Fe₃CuSb₁₂ in #148
functional: r2SCAN
log moment slope with log volume: 4.27
hydrostatic bulk modulus: 79.7 GPa

CrRhCl₆ in #5
functional: r²SCAN+U+rVV10
mean electron effective mass: 3.90 m_e

Ba6Si2I3Cl in C2/m
functional: r²SCAN+rVV10
calculated band gap: 0.00 eV

Ca₂H₂(CN₂) in #164
functional: r2SCAN
electrons per atom (filled shells, C 2p): 1.9
band centre from the valence band top (filled shells, C 2p): -4.85 eV
electrons per atom (filled shells, N 2p): 4.1
band centre from the valence band top (filled shells, N 2p): -3.19 eV
electrons per atom (filled shells, H 1s): 1.7
band centre from the valence band top (filled shells, H 1s): -1.57 eV

trirutile LiNiFeF₆ in #102
functional: HSE06
calculated least direct gap: 4.74 eV

Mg4In10Ga in I4/m
functional: r2SCAN
reflectance (450 nm): 77 %
reflectance (550 nm): 81 %
reflectance (633 nm): 83 %
reflectance (650 nm): 83 %

Ni₄Pt₅ in #139
functional: r2SCAN
magnetisation: 0.53 T
spin polarisation at Fermi level: -72 %

BaHgSiS₄ in #40
functional: HSE06
calculated least direct gap: 3.31 eV
calculated band gap with spin-orbit coupling: 3.18 eV
calculated least direct gap with spin-orbit coupling: 3.29 eV

Ba3Th2HfAs6 in C2/m
functional: r²SCAN+rVV10
calculated least direct gap: 0.57 eV
calculated band gap with spin-orbit coupling: 0.08 eV

LiBaPb₂ in #11
functional: r2SCAN
formation energy: -0.59 eV/atom

NaNpGeO5 in C2/c
functional: r²SCAN shifted to the HSE06 gap
refractive index at 589 nm (along b): 1.86
refractive index at 589 nm (nearly perpendicular to the bc plane): 1.87
refractive index at 589 nm (at 4° from c): 1.95

As4S4 in C2/c
functional: r²SCAN+rVV10
hole mass (at 15° from [101]): 0.71 m_e
hole mass (along b): 1.0 m_e
hole mass (at 8° from [10−1]): 2.5 m_e

BaAuIn₂ in #63
functional: r2SCAN
volume: 28.7 Å³/atom

C8H16O6S4Sn in C2/c
functional: r²SCAN+rVV10
formation energy: -0.46 eV/atom

Ag₂CrO₂(PO₄) in #12
functional: r²SCAN+U
Curie Weiss temperature: 13 K

SrPd in #63
functional: r2SCAN
elastic constant (C44): 29.1 GPa
elastic constant (C55): 24.0 GPa
elastic constant (C66): 21.2 GPa

CrCoAs₂ in #164
functional: r2SCAN
quadrupole coupling size (Co): 17.3 MHz
highest NQR line (Co): 3.70 MHz
field gradient Vzz (As): 4.66 ×10²¹ V/m²
field gradient's asymmetry (As): 0.01
quadrupole coupling size (As): 35.1 MHz
highest NQR line (As): 17.5 MHz

CsK₂Au₃ in #123
functional: HSE06
calculated band gap with spin-orbit coupling: 0.00 eV

Sr₂IrZn₆ in #164
functional: r2SCAN
electrons per atom (filled shells, Ir 5d): 8.7
band centre from the Fermi level (filled shells, Ir 5d): -2.19 eV
electrons per atom (filled shells, Zn 3d): 10
band centre from the Fermi level (filled shells, Zn 3d): -7.41 eV

Ca3Y2Sb3O14 in C2/m
functional: r2SCAN
elastic constant (C46): 13.3 GPa

Rb3SmTb2S6 in C2/m
functional: r²SCAN+rVV10
hole mass (along b): 0.63 m_e
hole mass (along a): 0.63 m_e
hole mass (normal to the ab plane): 4.1 m_e

AlCrGeO₆ in #102
functional: r²SCAN+U
magnetisation: 0.14 T
spin polarisation at Fermi level: 100 %

RbNa₂RhH₆ in #164
functional: r²SCAN with spin–orbit coupling
valence split off energy: 0.21 eV
valence spin splitting: 0.00 meV
valence spin splitting coefficient α: 0.00 eV Å
conduction spin splitting: 0.00 meV
conduction spin splitting coefficient α: 0.00 eV Å

SrBiGaO₅ in #15
functional: HSE06
calculated least direct gap: 2.60 eV
calculated band gap with spin-orbit coupling: 2.55 eV
calculated least direct gap with spin-orbit coupling: 2.63 eV

SrPdAu₄In in #119
functional: r2SCAN
permittivity at 633 nm (ε1): -8.8
permittivity at 633 nm (ε2): 17

GaSnO₂F in #99
functional: r²SCAN shifted to the HSE06 gap
refractive index at 589 nm (across c): 2.10
refractive index at 589 nm (along c): 2.01

K₂SrThTe₄ in #10
functional: r²SCAN+rVV10 shifted to the HSE06 gap
refractive index at 589 nm (at 36° from c): 2.51
refractive index at 589 nm (at 18° from a): 2.74
refractive index at 589 nm (along b): 2.75

NiSeO₂ in #1
functional: r²SCAN+U
volume: 14.8 Å³/atom

Zr₂TiNi₄As₄ in #6
functional: r2SCAN
mean Bader charge (Zr): 1.64 e
mean Bader charge (Ti): 1.40 e
mean Bader charge (Ni): -0.19 e
mean Bader charge (As): -0.98 e

ScPt2Al in Pmmm
functional: r2SCAN
calculated band gap: 0.00 eV

Co₂Fe₃Cr(PO₄)₆ in #146
functional: r²SCAN+U
calculated least direct gap: 0.26 eV

ordered YIn₀.₇₅Ga₀.₂₅ in #123
functional: r2SCAN
electrons per atom (filled shells, Ga 4s): 1.2
band centre from the Fermi level (filled shells, Ga 4s): -6.56 eV
electrons per atom (filled shells, Ga 4p): 2.2
band centre from the Fermi level (filled shells, Ga 4p): -2.23 eV